Stillinger-Weber (force field) gives Hg2 S2 Se1 Zn1 [Imm2] a min. optical phonon freq. at Γ (imag. as negative) of 68.25 cm-1.